brannerite-type MnV$_{2}$O$_{6}$ in C2/m, temperature: 300 K | r2SCAN+U | percentage ratio of third-order to harmonic forces under classical thermal sampling 15 | four-phonon scattering as a percentage of all scattering of heat-carrying phonons 10 | off-diagonal contribution to lattice thermal conductivity in percent 12